{"formula": "monoclinic SrVN2", "sg": "#14", "xc": "r2SCAN meta-GGA", "formation energy [eV/atom]": -1.28}
{"formula": "monoclinic CsScP2Se3S4", "sg": "#5", "xc": "r²SCAN+rVV10", "formation energy [eV/atom]": -0.92}
{"formula": "Cu2S", "sg": "R-3m", "xc": "r2SCAN meta-GGA", "formation energy [eV/atom]": -0.15, "measured": "Cu2S (chalcocite, P21/c): formation enthalpy = -79.5 kJ/mol (298.15 K)"}
{"formula": "Pd2AgAu5", "sg": "Pbam", "xc": "r2SCAN meta-GGA", "formation energy [eV/atom]": -0.10}
{"formula": "monoclinic Y6C2NTe3", "sg": "#12", "xc": "r2SCAN meta-GGA", "formation energy [eV/atom]": -1.27}
{"formula": "RbBa2IO6", "sg": "R-3", "xc": "r2SCAN meta-GGA", "formation energy [eV/atom]": -1.89}
{"formula": "TiMnIrZn", "sg": "F-43m", "xc": "r2SCAN meta-GGA", "formation energy [eV/atom]": -0.52}
{"formula": "Zr2Ti4Zn3C3", "sg": "C2/c", "xc": "r2SCAN meta-GGA", "formation energy [eV/atom]": -0.70}
{"formula": "monoclinic Mg3GaSn2", "sg": "#15", "xc": "r2SCAN meta-GGA", "formation energy [eV/atom]": -0.07}
{"formula": "rhombohedral In2GaCrBr6", "sg": "#148", "xc": "r²SCAN+U+rVV10", "formation energy [eV/atom]": -0.76}
{"formula": "orthorhombic Ba4Al3Sn", "sg": "#25", "xc": "r2SCAN meta-GGA", "formation energy [eV/atom]": -0.37}
{"formula": "NaNpBr5", "sg": "C2/c", "xc": "r²SCAN+rVV10", "formation energy [eV/atom]": -1.62}
{"formula": "rhombohedral RbAsF6", "sg": "#148", "xc": "r2SCAN meta-GGA", "formation energy [eV/atom]": -2.65}
{"formula": "tetragonal Pt6ZnGa", "sg": "#123", "xc": "r2SCAN meta-GGA", "formation energy [eV/atom]": -0.41}
{"formula": "tetragonal Sr2Cu4InGe3", "sg": "#115", "xc": "r2SCAN meta-GGA", "formation energy [eV/atom]": -0.35}
{"formula": "La3InAl8", "sg": "R3m", "xc": "r2SCAN meta-GGA", "formation energy [eV/atom]": -0.38}